DFT results

FeNiBAs (space group Pm), at 6 GPa
functional: DFT-PBEsol
total magnetic moment per atom: 0.15 Bohr magnetons per atom

MoCr2Sn6 (space group C222)
functional: DFT-PBE
remark: not the ground state; doubtful
total magnetic moment per atom: 0.57 Bohr magnetons per atom